Task: estimate the r²SCAN result for rhombohedral AgBa2O2F (R-3m, no. 166) (remark: doubtful).
Answer: orientationally averaged effective hole mass (harmonic average) 3.055 m₀

Q: What does r2SCAN+SOC give for orthorhombic Cs4Br3I (Cmmm, no. 65) (remark: doubtful)?
A: The orientationally averaged effective hole mass (harmonic average) is 1.966 m₀.

Q: What does rev-vdW-DF2 give for orthorhombic RbKGeAs2 (Ima2, no. 46)?
A: The orientationally averaged effective hole mass (harmonic average) is 0.953 m₀.

Q: What does vdW-DF2 give for hexagonal CuCNTe (P63mc, no. 186)?
A: The orientationally averaged effective hole mass (harmonic average) is 0.398 m₀.

Task: estimate the GGA-PBEsol result for orthorhombic ZnCaBaTe3 (Cmcm, no. 63).
Answer: orientationally averaged effective hole mass (harmonic average) 0.312 m₀

Q: What does OFR2 give for ZrAuAl (F-43m)?
A: The orientationally averaged effective hole mass (harmonic average) is 0.299 m₀.

Q: What does EV93 give for hexagonal ScRbTe2 (P63/mmc, no. 194)?
A: The orientationally averaged effective hole mass (harmonic average) is 0.386 m₀.

Task: estimate the HISS result for monoclinic CaBa2B2S6 (C2/m, no. 12).
Answer: orientationally averaged effective hole mass (harmonic average) 0.708 m₀

Task: estimate the GGA-PBEsol result for trigonal Zn3Cd3S4Se2 (P3m1, no. 156).
Answer: orientationally averaged effective hole mass (harmonic average) 0.317 m₀, G_VRH 22.06 GPa, E_Hill 59.36 GPa, single-crystal elastic constant C11 92.44 GPa and single-crystal elastic constant C12 50.09 GPa

Q: What does GGA-PBEsol give for Al5NP4 (I-4)?
A: The orientationally averaged effective hole mass (harmonic average) is 0.840 m₀, the G_VRH is 52.73 GPa, the E_Hill is 134.9 GPa, the single-crystal elastic constant C11 is 160.1 GPa and the single-crystal elastic constant C12 is 65.17 GPa.

Task: estimate the WC result for monoclinic Au3Na2KC6 (C2/m, no. 12).
Answer: orientationally averaged effective hole mass (harmonic average) 0.795 m₀

Task: estimate the LDA result for triclinic Si9Ge3N16 (P1, no. 1) (remark: doubtful).
Answer: orientationally averaged effective hole mass (harmonic average) 1.496 m₀

Q: What does HLE16 give for trigonal Al3Ga5TeSe7 (P3m1, no. 156)?
A: The orientationally averaged effective hole mass (harmonic average) is 0.349 m₀.

Task: estimate the rev-vdW-DF2 result for cubic AlAuScLi (F-43m, no. 216).
Answer: orientationally averaged effective hole mass (harmonic average) 0.423 m₀, G_VRH 58.33 GPa, E_Hill 145.2 GPa, single-crystal elastic constant C11 138.2 GPa and single-crystal elastic constant C12 72.91 GPa

Task: estimate the OFR2 result for rhombohedral Tl2CaO2 (R-3m, no. 166).
Answer: orientationally averaged effective hole mass (harmonic average) 0.715 m₀

Q: What does GGA-PBEsol give for CsRbCdBe2O4 (Cm) (remark: doubtful)?
A: The orientationally averaged effective hole mass (harmonic average) is 2.579 m₀.